Computed values

B2GP-PLYP-D3(BJ)//ωB97X-D3(BJ) predicts that gaseous SiMe3(hfac) (name: (hexafluoroacetylacetonato)trimethylsilane) (remark: not checked against measurements) has a vertical ionization energy of 10.26 eV, an adiabatic ionization energy (the cation is in loosely held pieces) of 8.46 eV, a vertical electron affinity of 0.87 eV, an adiabatic electron affinity of 1.51 eV and an anion vertical detachment energy of 1.99 eV.
HSE06 on r2SCAN geometries predicts that an O atom (bonded to 2 In and 2 Zn; to 2 In and 1 Zn without the defect; 2.44 Å from the defect) at an O vacancy holding one H (charge +1; as H on metal; the missing O was bonded to 2 In and 2 Zn; nearest metals Zn at 1.5 Å, In at 2.2 Å, In at 2.3 Å, Zn at 2.3 Å and Zn at 3.4 Å) in amorphous 3:1:1 indium-gallium-zinc oxide (remark: such values missed their lab check; a learned potential made the glass) has a quadrupole coupling C_Q of ¹⁷O of 3.20 MHz.